Compound; System; Functional; Remark; Work function of the uncoated surface [eV]
clean RuO2(110) surface; ordered monolayer of the thiol C18H38S (R-SH → RS* + H*, R = octadecyl, H* on a surface anion), 2.55 × 10¹⁴ molecules/cm², 1 per cell; BEEF-vdW on rev-vdW-DF2 geometries; "not checked against measurements; r2SCAN+rVV10's magnetism here may be an artefact"; 5.78
(111) face of bare aluminum; ordered monolayer of the thiol C12H10S (R-SH → RS* + ½ H2, R = biphenyl-4-yl), 3.63 × 10¹⁴ molecules/cm², 1 per cell; r²SCAN+rVV10 on rev-vdW-DF2 geometries; not checked against measurements; 4.17